Calculated properties

r2SCAN+D3(BJ)+SOC gives the (001) surface plane of InNaO6Si2 clinopyroxene (10.3 Å slab) an electron affinity of 4.1 eV.

PBEsol predicts that the (110) surface plane of Cl2Cs (space group I4/mmm) (10.0 Å slab) has an electron affinity of 3.4 eV.

vdW-DF-cx gives the (100) surface plane of AgBa2O6Sb (space group I4/m) (11.2 Å slab) an electron affinity of 5.2 eV.

LDA gives a sheet of ScSbSe2Te (space group Cm) (1 layer) (remark: doubtful) an electron affinity of 4.2 eV.

r2SCAN+rVV10 predicts that the (110) surface plane of AsRhZr (space group F-43m) (8.5 Å slab) has an electron affinity of 3.8 eV.

HSE06 gives the (010) surface plane of Cd2O6WZn (space group P2_1/c) (8.2 Å slab) an electron affinity of 3.5 eV.

r2SCAN gives the (010) surface of ScInZnSe3 (space group P21/m) (7.8 Å film) an electron affinity of 3.5 eV.

HSE06 gives the (001) surface plane of NdS6Y3 (space group P2_1/m) (10.6 Å slab) an electron affinity of 3.4 eV.

TM predicts that the (010) surface plane of AlAs5B2Ga2 (space group Cm) (5.6 Å slab) has an electron affinity of 5.0 eV.

HSE06 predicts that a Te atom occupying a S lattice site (next to 2 Sn and 1 Ti) in a sheet of S2Se6Sn3Ti (12.5% Te doping) has an electron affinity of 5.6 eV.

r2SCAN predicts that a (100) film of Sr2In2O5 (about 14 Å thick (on the ordered crystal's own axes), with Pb for the outermost Sr) has an electron affinity of 2.8 eV.

PBEsol gives the (11-20) surface plane of BaF6V2 (space group P-31m) (11.0 Å slab) (remark: not the ground state) an electron affinity of 2.4 eV.

HSE06 predicts that the (11-20) surface of GaAl3AsSb3 (space group P3m1) (6.4 Å film) has an electron affinity of 4.3 eV.

r2SCAN predicts that a 2D form of gallium telluride (space group R-3m) (1-layer) has an electron affinity of 3.7 eV.

LDA gives a neutral Se vacancy (site 2 of 2) in a sheet of ordered MoS1.25Se0.5Te0.25 (36-atom supercell) (remark: doubtful) an electron affinity of 4.5 eV.

PBEsol predicts that the (100) surface plane of potassium cyanamide (space group C2/m) (8.1 Å slab) has an electron affinity of 1.3 eV.

HISS gives the (11-20) surface plane of HgInPSe (space group R3m) (12.6 Å slab) an electron affinity of 4.4 eV.

r2SCAN predicts that the (100) surface of Rb2AgNbS4 (space group Fddd) (5.8 Å film) has an electron affinity of 3.5 eV.

rev-vdW-DF2 predicts that a 2D form of ordered In0.5Ga0.5Se (space group Imm2) (1-layer) has an electron affinity of 4.5 eV.

PBEsol predicts that the (001) surface plane of scandium(III) sulfide (space group Fddd) (16.4 Å slab) has an electron affinity of 4.4 eV.

BEEF-vdW predicts that the (010) surface plane of Pb3S2Te3Zn2 (space group Cm) (8.2 Å slab) has an electron affinity of 4.1 eV.

N12-SX predicts that the (110) surface plane of Cu2S2SeSn (space group Cmc2_1) (11.6 Å slab) has an electron affinity of 4.6 eV.

PBEsol predicts that the (11-20) surface plane of ordered Sn0.2Ge0.8S0.4Te0.6 (space group R3m) (6.1 Å slab) has an electron affinity of 4.2 eV.

r2SCAN+rVV10 gives a sheet of Y2GeCl2 (space group P-3m1) (1 layer) an electron affinity of 4.1 eV.

PBEsol predicts that the (11-20) surface plane of silver chloride (space group R3m) (4.2 Å slab) has an electron affinity of 3.9 eV. In experiments on AgCl (Fm-3m), the electron affinity is 3 eV.

rev-vdW-DF2 predicts that the (11-20) surface plane of Ca2MgO3 (space group P-3m1) (9.7 Å slab) has an electron affinity of 2.0 eV.

r2SCAN+rVV10 gives a 2D form of 2H-tin disulfide (1-layer) an electron affinity of 5.1 eV. When SnS2 (P-3m1) is measured, the electron affinity is 4.16 eV (single crystal, 300 K, slight surface contamination, possible band bending, XPS and IPES).

r2SCAN+rVV10 gives the (010) surface plane of CdPb3SSe3 (space group Cm) (8.4 Å slab) an electron affinity of 3.2 eV.

r2SCAN+rVV10 predicts that a neutral Mn-on-Ca antisite defect in a sheet of Ca2I6Mn (36-atom supercell) has an electron affinity of 3.6 eV.

LDA predicts that a 2D form of S4Se2Sn3 (space group C2/m) (1-layer) has an electron affinity of 5.4 eV.

HSE06 predicts that a sheet of Mn3PtS8 (space group R-3m) (1 layer) has an electron affinity of 5.3 eV.

HSE12s gives a 2D form of Cu2Te3Ti (space group P2_1/m) (1-layer) (remark: doubtful) an electron affinity of 4.3 eV.